DFT results

## Pb2Cd2SSe3 (space group R3m)
TASK results
conduction-band effective mass: 0.21 m_0

## InRb5C2O6F2 (space group Pm, no. 6)
HISS+SOC results
conduction-band effective mass: 1.08 m_0

## CsPdO6I (space group P312)
PBEsol results
conduction-band effective mass: 1.77 m_0

## BiHgZn2I3 (space group Pm, no. 6)
TASK results
remark: doubtful: the gap is so narrow that the bands may be inverted
conduction-band effective mass: 0.07 m_0

## PbSnSi2S6 (space group P312, no. 149)
rVV10 results
remark: doubtful: the gap is so narrow that the bands may be inverted
conduction-band effective mass: 0.47 m_0

## Mg5S2SeTe2 (space group R3m, no. 160)
r2SCAN results
conduction-band effective mass: 0.26 m_0

## IrCdLiH6 (space group F-43m, no. 216)
revTPSS results
conduction-band effective mass: 0.59 m_0

## AlNaS2 (space group P-3m1, no. 164)
PBEsol results
conduction-band effective mass: 0.46 m_0

## PtCl3I (space group C2/m, no. 12)
TASK results
conduction-band effective mass: 0.65 m_0

## CsBaSb (space group P4/nmm)
r2SCAN results
conduction-band effective mass: 0.29 m_0

## SnSi3O8 (space group P-4, no. 81)
PBEsol results
conduction-band effective mass: 0.77 m_0

## Li5PS (space group P4/mmm)
BEEF-vdW results
conduction-band effective mass: 0.51 m_0

## AlScO3 (space group R3c, no. 161)
PBEsol results
remark: doubtful
conduction-band effective mass: 2.67 m_0

## VTl3Se3S (space group R3m, no. 160)
vdW-DF2 results
remark: doubtful
conduction-band effective mass: 1.76 m_0

## Be4Cd2SOTe4 (space group C2, no. 5)
mBJ results
conduction-band effective mass: 0.30 m_0

## PdMg2O4 (space group Cmmm, no. 65)
r2SCAN results
remark: doubtful
conduction-band effective mass: 0.75 m_0